First-principles data

1. a shorted capacitor of polar (Pca21) Hf0.5Zr0.5O2 (001) between TiN(110) electrodes, 8 cation planes thick, ordered alloy, rock-salt TiN strained to fit the film, abrupt single-domain model, polarization counted from cubic fluorite: r2SCAN+rVV10 (remark: not checked against measurements) out-of-plane polarization in the film's middle as a share of the bulk's 73 %
2. W(CO)$_6$ adsorbed on freestanding monolayer h-BN, coverage 0.74 per nm², intact: r2SCAN+rVV10 net Bader charge on the adsorbate -0.02 e, vacuum level shift on adsorption 0.00 eV